Calculated properties

Within r2SCAN on r2SCAN+rVV10 geometries, a surface Hf atom (bonded to H and 6 O; 1.3 Å below the adsorbate-free surface's top heavy atom) beside reacted SiH3(NiPr2) (split into C6H16NSi (on O) and H (on Hf)) on bare (-111) surface of monoclinic HfO2 (surface coverage 0.76 nm⁻²) (remark: other products may be lower) is found to have a ground-state partial charge on Hf from Bader analysis of 2.56 e and a QTAIM charge of Hf in the presence of the core hole, including the hole's charge of 2.64 e.